DFT results

Crystal; Space group; Case; Method; Result
NiCoZr2; P21/m; (010) facet, 8.0 Å film; GGA-PBEsol; DOS near E_F (about ±0.2 eV) 0.870 states/eV per atom
VNbSi; Pnma; (001) facet, 3.9 Å film; HSEsol; DOS near E_F (about ±0.2 eV) 0.548 states/eV per atom
In4Rh3; R-3m; -; MVS; DOS near E_F (about ±0.2 eV) 0.473 states/eV per atom
TaMo3; P4/nmm; (101) surface, 9.2 Å film; SCAN+rVV10; DOS near E_F (about ±0.2 eV) 0.764 states/eV per atom
Hg2Ca; P6/mmm; -; TASK; "DOS near E_F (about ±0.2 eV) 0.390 states/eV per atom; avg. Fermi velocity v_F 6.936 10⁵ m/s"
Ga3ZnCo4; P4/mmm; -; GGA-PBEsol; "DOS near E_F (about ±0.2 eV) 0.389 states/eV per atom; G_VRH 96.78 GPa; modulus of elasticity (Hill average) 249.6 GPa; C11 280.8 GPa; C12 158.4 GPa; C13 154.3 GPa"
Ba8ZnGa2; C2/m; (110) surface, 11.0 Å film; HSE; DOS near E_F (about ±0.2 eV) 0.845 states/eV per atom
Sn3RhLa; I4mm; (100) facet, 9.5 Å film; optPBE-vdW; DOS near E_F (about ±0.2 eV) 0.496 states/eV per atom
MgZrPd2; Fm-3m; -; mBEEF; "DOS near E_F (about ±0.2 eV) 0.590 states/eV per atom; avg. Fermi velocity v_F 5.618 10⁵ m/s"
SrCuGaN; P4/nmm; (100) surface, 15.0 Å film; OFR2; DOS near E_F (about ±0.2 eV) 0.337 states/eV per atom
Pt3TeS2Se3; Cm; -; BEEF-vdW; DOS near E_F (about ±0.2 eV) 0.152 states/eV per atom
Ni3Ge4; C2/m; -; HSE; DOS near E_F (about ±0.2 eV) 0.299 states/eV per atom